DFT results

Q: What does ωB97M-V//r2SCAN+rVV10 give for the reaction O-InMe(dmp)* + O3 → O-In(dmp)(OOOMe)* (oxidant's insertion; following O-H* + InMe2(dmp) → O-InMe(dmp)* + CH4; the grafted In is bonded to one O of the surface; dmp = 3-dimethylaminopropyl) on OH-terminated α-cristobalite SiO2(101), 4.9 single SiOH/nm² (cell cross-section 1.63 nm² parallel to the surface) (remark: not checked against measurements; an electron probably moves on adsorption; the surface has already gained unpaired spins)?
A: The adsorption energy before reaction (negative if bound) is -0.39 eV.